MgScRhPt (F-43m), Sc_Rh×, 32-atom cell, chemical potentials of the pure elements
functional: DFT-PBEsol
E_f: 1.6 eV

ordered KLiS₀.₅Se₀.₅ (P4mm), v_Li×, 24-atom cell, chemical potentials of the pure elements
functional: DFT (LDA)
remark: doubtful: it includes the strain energy of another functional's geometry
E_f: 3.2 eV